Calculated properties

1. clean amorphous Al2O3 surface, reaction Al(Me2amd)* + H(Me2amd)(g) → Al(Me2amd)2* + H* (on O) (Me2amd = N,N'-dimethylacetamidinate) at a top Al atom (originally bonded to 3 O), surface area of 1.11 nm² per cell: rev-vdW-DF2//r2SCAN+rVV10 (remark: not checked against measurements; a state may be metastable; crowded by its periodic images; one patch of a glass that a learned potential made) ligand-uptake reaction energy -1.07 eV